crystal, space group, system, theory, remark, result
Ca3Au, "Pnma, no. 62", "structure optimized with r2SCAN, axes chosen so that b > a > c", r2SCAN+SOC + Boltzmann transport with a constant mean free path, the same calculation in r2SCAN missed its lab check, apparent Hall density at T = 295 K based on the magnitude of the average RH 2.17 ×10²² cm⁻³; ratio of Hall mobility to mean free path (in nm) at 295 K 1.09 cm²/Vs
"surface reaction NHN_ads → N2_ads + H_ads on HfN(100), Hf/N termination", -, -, harmonic transition-state theory on RPBE//rev-vdW-DF2, the program warned about an electronic state, "200 °C forward rate constant, log10(k/s⁻¹) 4.8; 300 °C forward rate constant, log10(k/s⁻¹) 6.3; 400 °C forward rate constant, log10(k/s⁻¹) 7.3; log10 of the site-normalized backward rate constant in s⁻¹ at unit coverages, 300 °C -1.5"